First-principles data

At the HSEsol level, a neutral Ni-on-Ge antisite (NiGe) in tetragonal LaNiGeN (P4/nmm, #129) (calculated in a cell of 32 atoms) shows a D(E) averaged from about 0.4 eV below to about 0.4 eV above EF of 0.319 states/eV per atom. At the HSE level, a neutral Ir-on-vanadium antisite (Ir(V)) in rhombohedral Y2VIr3 (R-3m, #166) (calculated in a cell of 24 atoms) shows a D(E) averaged from about 0.4 eV below to about 0.4 eV above EF of 0.528 states/eV per atom.